Calculated properties

unsupported (101) nanosheet comprising 5 cationic layers of t-Hf0.5Zr0.5O2 (P42/nmc), Miller indices referred to a 3.6 × 3.6 × 5.2 Å cell, alternating Hf and Zr planes, 1 O adsorbed as peroxide per 45 Å² cell on each surface / one-shot HSE06 on r²SCAN+rVV10 orbitals and geometries (remark: this method missed its lab check; the k-mesh can miss a band edge) / ionisation energy (from the bulk band edge, mean of both faces) 8.95 eV
a free-standing (111) film of 3 cation layers cut from polar orthorhombic (Pca21) ZrO2, polar axis c, with 4 H2O taken up on each face and 1 × (H⁺ taken off on the positive face and H⁺ added on the negative face) per 46 Å² cell / HSE06 on r²SCAN+rVV10 geometries (remark: this method missed its lab check; some molecules are loosely bound and turn easily; sensitive to the arrangement of H; the k-mesh can miss a band edge) / ionisation energy (from the bulk band edge, polarization's positive face) 6.87 eV / ionisation energy (from the bulk band edge, polarization's negative face) 6.23 eV
a free-standing (011) film of 8 cation layers cut from polar orthorhombic (Pca21) HfO2, polar axis c, with 1 × (O replaced by NH) on each face per 37 Å² cell / HSE06 on r²SCAN+rVV10 geometries (remark: not checked against measurements; it may have no barrier to the lower form; sensitive to the arrangement of H; only metastable; the k-mesh can miss a band edge) / ionisation energy (polarization's positive face) 5.48 eV / ionisation energy (polarization's negative face) 6.85 eV / electron affinity (polarization's positive face) 1.32 eV / electron affinity (polarization's negative face) 2.69 eV / calculated band gap (counting any surface states) 4.16 eV